Task: estimate the B3LYP-D4/C-PCM result for Si–C scission (cluster: Si(OH)₃-CH₃, model for: low-k OSG, etchant: aq. OH⁻) (3 further explicit waters, etchant at 1 mol/L, associative path) (remark: this method missed its lab check).
Answer: Gibbs energy rise at 25 °C (between the two points that set ωB97M-V's barrier) 149.1 kJ/mol